Computed values

Task: estimate the DFT-HSE06 result for tetragonal Al3Co2Ag (No. 123).
Answer: C33 166.2 GPa, C44 77.42 GPa, Poisson's ratio (Voigt–Reuss–Hill average) 0.260, speed of sound (longitudinal, polycrystalline) 6.216 km/s, v_t (polycrystal) 3.542 km/s and Debye temperature derived from elastic moduli 499.3 K

Q: What does rVV10 give for rhombohedral Pd3SeS5 (No. 146)?
A: The C33 is 52.03 GPa, the C44 is 23.37 GPa and the Poisson's ratio (Voigt–Reuss–Hill average) is 0.286.